{"formula": "MgCa₃Cl₈", "sg": "C2/m", "xc": "PBE+D3(BJ)", "electron effective mass [m_e]": 0.65}
{"formula": "Ti₂HfSrBa₂O₉", "sg": "Cmmm", "xc": "DFT-r2SCAN", "remark": "doubtful: the result may have an error that comes from the set-up or the analysis", "electron effective mass [m_e]": 0.75}
{"formula": "InGaAl4N6", "sg": "Pm", "xc": "DFT (LDA)", "electron effective mass [m_e]": 0.24}
{"formula": "Cs₃SbAsI₉", "sg": "P3m1", "xc": "DFT-r2SCAN", "electron effective mass [m_e]": 0.29}
{"formula": "Al5PAs3Sb", "sg": "Cm", "xc": "r2SCAN+D3(BJ)", "remark": "doubtful", "electron effective mass [m_e]": 0.33}
{"formula": "In₂Sc₂YN₅", "sg": "C2/m", "xc": "DFT-r2SCAN", "electron effective mass [m_e]": 0.52}
{"formula": "Al₂Ga₄P₃As₃", "sg": "Cm", "xc": "DFT-PBE", "electron effective mass [m_e]": 0.09}
{"formula": "PdCdO₂", "sg": "Pmna", "xc": "DFT (LDA)", "electron effective mass [m_e]": 0.53}
{"formula": "Ga₂SeS", "case": "2D sheet", "xc": "DFT-r2SCAN", "electron effective mass [m_e]": 0.22}
{"formula": "AlInCu₂O₄", "sg": "C2/m", "xc": "DFT-PBEsol", "electron effective mass [m_e]": 0.53}
{"formula": "Al₆As₂PSb₃", "sg": "Cm", "xc": "DFT-PBEsol", "electron effective mass [m_e]": 0.11}
{"formula": "Sn3SiSSe7", "sg": "P1", "xc": "DFT-PBE", "electron effective mass [m_e]": 0.33}
{"formula": "Al₂GaN₂As", "sg": "P2₁", "xc": "DFT-PBE", "electron effective mass [m_e]": 0.18}
{"formula": "GaAlAsSb", "sg": "P3m1", "xc": "DFT-PBE", "electron effective mass [m_e]": 0.12}
{"formula": "InAlSc₄N₆", "sg": "Cmmm", "xc": "WC", "remark": "doubtful", "electron effective mass [m_e]": 0.26}
{"formula": "TiCl₄", "sg": "C2/c", "xc": "DFT-r2SCAN", "remark": "doubtful", "electron effective mass [m_e]": 5.35}
{"formula": "ZnSr₂TeO₆", "sg": "Fm3̄m", "xc": "revTPSS", "electron effective mass [m_e]": 0.23}
{"formula": "Zn₄CdMgO₆", "sg": "Cm", "xc": "DFT-r2SCAN", "electron effective mass [m_e]": 0.20}
{"formula": "In₂Sc₃N₅", "sg": "C2/m", "xc": "DFT-PBEsol", "electron effective mass [m_e]": 0.48}
{"formula": "WMoO6", "sg": "Pmn21", "case": "sheet, 1 layer", "xc": "DFT-PBE", "electron effective mass [m_e]": 0.49}
{"formula": "GaAlInSc₂N₅", "sg": "C2/m", "xc": "DFT-PBEsol", "remark": "doubtful", "electron effective mass [m_e]": 0.40}
{"formula": "Nb₂TaN₅", "sg": "Cmc2₁", "xc": "DFT-PBE", "electron effective mass [m_e]": 0.40}
{"formula": "Zn₃MgCd₄Se₃Te₅", "sg": "Pm", "xc": "GLLB-SC", "electron effective mass [m_e]": 0.11}
{"formula": "Nb₂Y₅LaO₁₄", "sg": "C2/m", "xc": "DFT-r2SCAN", "remark": "doubtful", "electron effective mass [m_e]": 1.84}